Simulation summary

[r2SCAN] wurtzite CdS, neutral V_{Cd} defect, 36-site supercell, μ_S at the S-rich limit (remark: doubtful: it includes the strain energy of another functional's geometry): defect formation energy = 2.8 eV
[PBE+D3(BJ)] Ga2 N1 P1 in #156, neutral V_{P} defect (site 2 of 3), 36-atom supercell, elemental reference states (remark: doubtful: it includes the strain energy of another functional's geometry): defect formation energy = 1.7 eV
[PBE] Al5 Ga1 N6 in #8, neutral O_{i} defect, 36-atom supercell, elemental reference states: defect formation energy = 1.5 eV
[PET-OMat-S (machine-learned potential)] Cd5 Te6 Zn1 in #157, neutral V_{Te} defect (site 1 of 3), 36-atom supercell, elemental reference states: defect formation energy = 2.5 eV
[r2SCAN] Ge1 O8 Si3 in #65, neutral Ge_{Si} defect (site 1 of 2), 24-atom supercell, elemental reference states (remark: doubtful): defect formation energy = 3.4 eV
[LAK] Al3 B2 Ga1 N6 in #8, neutral V_{B} defect (site 2 of 2), 36-atom supercell, elemental reference states (remark: doubtful: it includes the strain energy of another functional's geometry): defect formation energy = 6.9 eV
[r2SCAN] Al2 As1 Ga3 Sb4 in #44, neutral V_{Sb} defect (site 1 of 4), 50-atom supercell, elemental reference states: defect formation energy = 3.4 eV
[PET-MAD-S 1.6 (machine-learned potential)] Pt3TeSe5 in Cm, neutral Se vacancy (site 4 of 5), 27-atom cell, from the pure elements (remark: doubtful: it includes the strain energy of another functional's geometry): defect formation energy = 1.6 eV
[PBEsol] In3 N4 Sc1 in #221, neutral V_{N} defect (next to 6 In), 32-atom supercell, elemental reference states: defect formation energy = 1.8 eV
[r2SCAN] O3 Rh2 in #167, neutral V_{O} defect, 40-site supercell, μ_Rh at the Rh-rich limit: defect formation energy = 1.7 eV
[PBEsol] N3 Nb1 Ta2 in #143, neutral V_{Nb} defect (6-fold site), 36-atom supercell, elemental reference states: defect formation energy = 4.2 eV
[PBEsol] Ge1 Si1 Ti2 in #10, neutral Si_{Ti} defect, biaxially strained by +1.5% in the (001) plane (ordered-cell indices), supercell of 24 atoms, chemical potentials of the pure elements: defect formation energy = 1.5 eV
[PET-OMat-S (machine-learned potential)] S1 Se1 Zn2 in #156, neutral V_{S} defect (site 3 of 3), 36-atom supercell, elemental reference states: defect formation energy = 3.5 eV
[PBE] Hf1 Si8 Ti7 in #6, neutral V_{Ti} defect (site 6 of 7), 32-atom supercell, elemental reference states: defect formation energy = 3.3 eV
[PET-MAD-S 1.6 (machine-learned potential)] TaWTe4 in P-6m2, neutral W interstitial, 24-atom cell, from the pure elements (remark: doubtful: it includes the strain energy of another functional's geometry): defect formation energy = 2.7 eV
[PET-MAD-S 1.6 (machine-learned potential)] C1 Mo1 N2 Nb3 in #107, neutral N_{C} defect, 35-atom supercell, elemental reference states: defect formation energy = -1.3 eV
[PET-MAD-S 1.6 (machine-learned potential)] Mg1 S3 Te3 Zn5 in #6, neutral V_{Zn} defect (site 5 of 5), 24-atom supercell, elemental reference states: defect formation energy = 2.5 eV
[PBE+D3(BJ)] Ga4Se3S in P3m1, neutral Li interstitial, 32-atom cell, from the pure elements: defect formation energy = -0.3 eV
[MACE-MPA-0 (machine-learned potential)] As2 Ga2 In1 Sb1 in #156, neutral V_{Sb} defect, 24-atom supercell, elemental reference states: defect formation energy = 2.2 eV
[PBEsol] Be4 O7 Te1 in #216, neutral H_{i} defect, 48-atom supercell, elemental reference states (remark: doubtful): defect formation energy = 0.3 eV
[rev-vdW-DF2] Ge2 Sb1 Sc1 Te5 in #156, neutral Sc_{Ge} defect (site 2 of 2), 36-atom supercell, elemental reference states: defect formation energy = -1.9 eV
[PBE] ZB GaAs, neutral V_{As} defect, 32-site supercell, μ_As at the As-rich limit: defect formation energy = 3.2 eV
[PBE] W2Ni3Si Laves phase, neutral V_{Ni} defect, 36-atom supercell, elemental reference states: defect formation energy = 1.8 eV
[PBEsol] Li in Im-3m, neutral Li interstitial, 54-atom cell, from the pure elements: defect formation energy = 0.6 eV